Computed values

| Formula | Symmetry | Case | Theory | Result |
|---|---|---|---|---|
| MnFe6Pt3Ni4 | P4mm | - | r2SCAN+SOC | DOS within ~0.4 eV of E_F 0.689 states/eV per atom; maximum local spin moment 3.698 μ_B; highest atom-resolved orbital moment m_L in absolute value 0.061 μ_B |
| Ru2NiCuAl4 | Cm | - | r2SCAN | DOS within ~0.4 eV of E_F 0.324 states/eV per atom |
| Hf4PtPd | P4/mmm | - | PBEsol | DOS within ~0.4 eV of E_F 0.592 states/eV per atom; shear modulus (VRH average) 68.04 GPa; Hill-averaged Young's modulus 178.2 GPa; C11 254.9 GPa; C12 108.3 GPa; C13 126.8 GPa |
| Y4CSeS2 | P2/m | B_S (site 2 of 2), site fraction 1/8 | HSE06 | DOS within ~0.4 eV of E_F 0.209 states/eV per atom |